RPBE run on ordinary near-interface As–As bond in Al2O3/GaAs(001) (As-terminated substrate), 1.0 Å into the GaAs from interface 1, the upper As-terminated (001) face of GaAs against Al2O3, total charge 0, reaction: among the atoms of As-As + HF, a step that breaks As-H and forms As-H (remark: one path at one site in one model; a more direct path may be much lower; not checked against measurements) finished: transition-state energy relative to the isolated neutral site and gas-phase HF = 0.26 eV
DFT-r2SCAN run on V_O near the Si4O5N2/Si(001) interface, 4.7 Å into the amorphous Si4O5N2 from interface 1, total charge 0, reaction: among the atoms of Si-Si + HF, a step that breaks F-H and forms Si-H and Si-F (remark: one path at one site in one model; a more direct path may be much lower; may include a change elsewhere in the stack; not checked against measurements) finished: transition-state energy relative to the isolated neutral site and gas-phase HF = 0.22 eV
HISS run on intact Si-O bond near the interface of nitrided SiO2 on Si(001), 0.9 Å into the amorphous SiO2 from interface 1, total charge 0, reaction: among the atoms of Si-O + HF, a step that breaks F-H and forms Si-F and O-H (remark: one path at one site in one model; a more direct path may be much lower; not checked against measurements) finished: transition-state energy relative to the isolated neutral site and gas-phase HF = 1.58 eV
DFT-HSE06 run on near-interfacial V_O in Si0.75Ge0.25(001)/SiO2/HfO2 (Si0.75Ge0.25 pseudomorphic to Si), 2.6 Å into the amorphous SiO2 from interface 1, the upper (001) face of Si0.75Ge0.25 against SiO2, total charge 0, reaction: among the atoms of Si-Si + HF, a step that breaks F-H and forms Hf-O, O-Hf, Si-H and Si-F (remark: one path at one site in one model; a more direct path may be much lower; not checked against measurements) finished: transition-state energy relative to the isolated neutral site and gas-phase HF = 1.26 eV
RPBE run on regular Ga–O bond near the a-SiO2/β-Ga2O3(-201) interface, 0.0 Å into the β-Ga2O3 from interface 1, total charge 0, reaction: Ga-O + HF → Ga-F + H-O (remark: one path at one site in one model; a route with other bond changes is lower; may include a change elsewhere in the stack; not checked against measurements) finished: transition-state energy relative to the isolated neutral site and gas-phase HF = 1.62 eV
r²SCAN+rVV10 run on regular Hf-O bond near the interface of amorphous-SiO2-supported orthorhombic Hf0.5Zr0.5O2(100), 0.2 Å into the orthorhombic Hf0.5Zr0.5O2 from interface 1, total charge 0, reaction: among the atoms of Hf-O + HF, a step that breaks Zr-O, Hf-O, Hf-O, Hf-O, Si-O and F-H and forms Zr-O, Hf-O, Hf-O, Si-F and O-H (remark: one path at one site in one model; a more direct path may be much lower; an end point may not be fully relaxed; not checked against measurements) finished: transition-state energy relative to the isolated neutral site and gas-phase HF = 0.88 eV